Calculated properties

With PBEsol, we obtain for Si: silicon with 2 Sb added and 1 Si removed, in charge state +1, structure 110f7d an energy from the start of -0.02 eV.